Calculated properties

With DFT-LDA, we obtain for HfTaWMo (Pm, No. 6) a DOS near EF (about ±0.2 eV) of 0.948 states/eV per atom and a ⟨vF⟩ of 4.586 10⁵ m/s.
Calculations on Sc2AsS (R-3m, No. 166) with LAK yield a cell volume per atom of 19.7 Å^3/atom.
With GGA-PBEsol, we obtain for ScInPbBr6 (P312, No. 149) a stiffness matrix element C13 of 11.61 GPa, a stiffness matrix element C33 of 14.58 GPa, a stiffness matrix element C44 of 6.72 GPa, a Poisson's ratio (Voigt–Reuss–Hill average) of 0.363, a longitudinal sound velocity vl (polycrystalline) of 2.249 km s⁻¹ and a speed of sound (shear waves, polycrystal) of 1.044 km s⁻¹.
Calculations on Ag2AlInSeS3 (P1, No. 1) with GGA-PBEsol (remark: doubtful) yield a mean electronic dielectric constant ε∞ of 7.474 and an orientationally averaged refractive index in the long-wavelength limit of 2.734.